| Compound | Case | Functional | Remark | Initial-state In 1s binding-energy shift (relative to its element's mean in the defect-free film) [eV] | Initial-state In 1s binding-energy shift (relative to the same atom without the defect) [eV] |
|---|---|---|---|---|---|
| underdense amorphous InGaZnO4 of density 4.75 g/cm³ | In atom (bonded to 5 O; 3.33 Å from the defect) at interstitial H (charge -1; as a hydroxyl; nearest metals Zn at 2.4 Å, In at 2.5 Å, Zn at 2.5 Å, Zn at 2.9 Å and Ga at 3.1 Å) | DFT (r2SCAN) | not checked against measurements; a learned potential made the glass; metals trap two of the electrons, and in HSE06 such forms are almost never as stable as charge +1; without the cell's charged background, about 0.2 eV higher per unit of positive charge; with the core hole its sign may differ | -0.04 | -0.02 |